Computed values

1. strontium tungstate (No. 13): DFT (LDA) relative energy E<sub>rel</sub> (reference: I41/a structure) 22.82 meV/atom